Simulation summary

compound & symmetry & system & theory & remark & specific surface energy [J/m2] \\
\hline
CoTi$_2$Si$_2$ & #127 & (100) surface plane, 11.8 Å slab & LDA & doubtful: it includes the strain energy of another functional's geometry & 2.79 \\
layered LiMoO2 & R-3m & (10-10) surface, 6.4 Å film & HSE06 & doubtful: it includes the strain energy of another functional's geometry & 1.84 \\
YTaN$_2$ & #62 & (010) surface plane, 4.8 Å slab & HSE12s+SOC & doubtful: it includes the strain energy of another functional's geometry & 2.13 \\
Ti$_2$C & #62 & (100) surface plane, 5.0 Å slab & SevenNet-l3i5 (machine-learned potential) & - & 1.94 \\
IrCo4Pt & P-3m1 & (10-10) surface, 4.5 Å film & PBEsol & - & 2.61 \\
CrRu3 & Pmmn & (100) surface, 8.4 Å film & vdW-DF3-opt1 & doubtful: it includes the strain energy of another functional's geometry & 2.83 \\
HfZrAg & P4/nmm & (100) surface, 4.6 Å film & HSE06 & doubtful: it includes the strain energy of another functional's geometry & 1.71 \\
CaPd2NiGa4 & R-3m & (10-10) surface, 6.0 Å film & PET-OMat-S (machine-learned potential) & - & 1.00 \\
GdRu$_2$B$_2$ & #70 & (001) surface plane, 4.9 Å slab & PBEsol & - & 2.34 \\
W$_2$Mo$_2$Co & #8 & (010) surface plane, 7.8 Å slab & PBEsol & - & 3.37 \\
EuHBr & #129 & (100) surface plane, 6.1 Å slab & SevenNet-0 (machine-learned potential) & - & 0.41 \\
HfPtGe & #62 & (001) surface plane, 15.3 Å slab & HSE06 & doubtful: it includes the strain energy of another functional's geometry & 2.33 \\
Zr$_3$Sn & #221 & (111) surface plane, 15.3 Å slab & PET-OMAD-S (machine-learned potential) & - & 1.49 \\
YBiO$_3$ & #148 & (0001) surface plane, 9.8 Å slab & PBEsol & - & 0.85 \\
Sc$_2$InN$_3$ & #63 & (001) surface plane, 4.5 Å slab & PBEsol & - & 1.09 \\
V$_4$AuSiC$_2$ & #187 & (11$\bar{2}$0) surface plane, 5.8 Å slab & SevenNet-l3i5 (machine-learned potential) & - & 2.59 \\
Nb$_5$Mo & #65 & (010) surface plane, 20.5 Å slab & LDA (VWN) & doubtful: it includes the strain energy of another functional's geometry & 2.48 \\
La$_4$CuZn & #123 & (110) surface plane, 5.2 Å slab & HSE06 & doubtful: it includes the strain energy of another functional's geometry & 0.76 \\
YIrGe & #62 & (110) surface plane, 3.6 Å slab & r²SCAN & - & 1.72 \\
CoGe & #62 & (001) surface plane, 12.1 Å slab & HSE06 & doubtful: it includes the strain energy of another functional's geometry & 2.00 \\
YbAuIn2 & Cmcm & (001) surface, 7.5 Å film & r²SCAN & doubtful: it includes the strain energy of another functional's geometry & 1.00 \\
Ru4Rh5 & I4/mmm & (100) surface, 8.0 Å film & r²SCAN & - & 2.77 \\
RuGeSi & #129 & (001) surface plane, 10.7 Å slab & MS2 & doubtful: it includes the strain energy of another functional's geometry & 1.28 \\
SrNiF$_4$ & #36 & (010) surface plane, 7.2 Å slab & r²SCAN & not the ground state & 0.44 \\